DFT results

| Crystal | Case | Theory | Remark | Result |
|---|---|---|---|---|
| bare tetragonal SrTiO3(001), TiO2-ended | ordered monolayer of the sulfonic acid C18H38O3S (R-SO3H → RSO3* + H*, R = octadecyl, H* on a surface anion) | r2SCAN+rVV10 on rev-vdW-DF2 geometries | this kind of calculation missed its lab check | grafting density σ with minimum energy per molecule (σ = 2.2, 3.3 or 4.95) 3.30 molecules/nm² |
| unmodified AlN (10-10) surface | ordered monolayer of C6H6O (R-OH → RO* + H*, R = phenyl, H* on a surface anion) | optB88-vdW on rev-vdW-DF2 geometries | this kind of calculation missed its lab check | grafting density σ with minimum energy per molecule (σ = 2.59, 3.24 or 4.32) 3.24 molecules/nm² |
| clean monoclinic WO3(001) | ordered monolayer of the phosphonic acid C11H26NO3P (R-PO(OH)2 → RPO3H* + H*, R = 11-aminoundecyl, H* on a surface anion) | BEEF-vdW on rev-vdW-DF2 geometries | this kind of calculation missed its lab check; at one density or more, protons moved, so the layer isn't quite the equation's product | optimal packing density in terms of energy per molecule, comparing 1.84 and 3.69 1.84 molecules/nm² |
| bare Al(111) | ordered monolayer of the thiol C12H23F3S (R-SH → RS* + ½ H2, R = 12,12,12-trifluorododecyl) | optB88-vdW on rev-vdW-DF2 geometries | this kind of calculation missed its lab check | grafting density σ with minimum energy per molecule (σ = 3.63, 4.15 or 4.84) 3.63 molecules/nm² |
| clean Au(111) | ordered monolayer of the alkyne C8H6 (R-C≡CH → RCC* + ½ H2, R = phenyl) | r2SCAN+rVV10 on rev-vdW-DF2 geometries | this kind of calculation missed its lab check; without the herringbone reconstruction | grafting density σ with minimum energy per molecule (σ = 3.43, 3.92 or 4.58) 4.58 molecules/nm² |
| bare RuAl(110) | ordered monolayer of the thiol C11H24S (R-SH → RS* + ½ H2, R = undecyl) | r2SCAN+rVV10 on rev-vdW-DF2 geometries | this kind of calculation missed its lab check; r2SCAN+rVV10's magnetism here may be an artefact | grafting density σ with minimum energy per molecule (σ = 3.19, 3.99 or 5.32) 3.99 molecules/nm² |
| bare Rh(111) | ordered monolayer of the carboxylic acid C7H6O2 (R-COOH → RCOO* + ½ H2, R = phenyl) | BEEF-vdW on rev-vdW-DF2 geometries | this kind of calculation missed its lab check | grafting density σ with minimum energy per molecule (σ = 3.22, 4.02 or 4.6) 4.02 molecules/nm² |
| bare Ir(111) | ordered monolayer of the amine C18H39N (R-NH2 → RNH2*, R = octadecyl) | optB88-vdW on rev-vdW-DF2 geometries | this kind of calculation missed its lab check | grafting density σ with minimum energy per molecule (σ = 3.93, 4.49 or 5.24) 3.93 molecules/nm² |
| clean Ta(110) | ordered monolayer of the thiol C11H25NS (R-SH → RS* + ½ H2, R = 11-aminoundecyl) | optB88-vdW on rev-vdW-DF2 geometries | this kind of calculation missed its lab check | grafting density σ with minimum energy per molecule (σ = 3.72, 4.35 or 5.21) 3.72 molecules/nm² |
| uncovered (110) surface of SnO2 with the rutile structure | ordered monolayer of the carboxylic acid C12H24O3 (R-COOH → RCOO* + H*, R = 11-hydroxyundecyl, H* on a surface anion) | optB88-vdW on rev-vdW-DF2 geometries | this kind of calculation missed its lab check; sensitive to the slab's thickness; at one density or more, not every molecule is bonded to the surface; at one density or more, protons moved, so the layer isn't quite the equation's product | grafting density σ with minimum energy per molecule (σ = 2.33, 3.11 or 4.66) 2.33 molecules/nm² |